* MgZn3Se4 (P-43m), vanadium-for-Mg substitution, alloy with an ordered atomic arrangement: HSE06 (remark: this method missed its lab check on levels) ZPL position for hole capture by a center of charge 0 1.48 eV, Franck-Condon shift d_FC for capture of a hole by a center of charge 0 0.40 eV, mean energy of the phonons coupled to hole capture by a centre of charge 0 22 meV, lower bound on the electron–phonon coupling strength (Huang–Rhys S) for hole capture at defect charge 0 17.6, classical barrier ΔE_b for non-radiative hole capture in the 0 charge state 0.74 eV, PL band maximum ħω_max for radiative capture of a VBM hole in charge state 0 1.08 eV
* Zn4SeS3 (P-43m), C-for-S substitution, alloy with an ordered atomic arrangement: r2SCAN with HSE06 band edges ZPL position for hole capture by a center of charge -2 1.87 eV, Franck-Condon shift d_FC for capture of a hole by a center of charge -2 0.49 eV, mean energy of the phonons coupled to hole capture by a centre of charge -2 24 meV, lower bound on the electron–phonon coupling strength (Huang–Rhys S) for hole capture at defect charge -2 20.6, classical barrier ΔE_b for non-radiative hole capture in the -2 charge state 0.96 eV, spectral width of the emission at T = 300 K (h⁺ capture, initial q = -2) 0.39 eV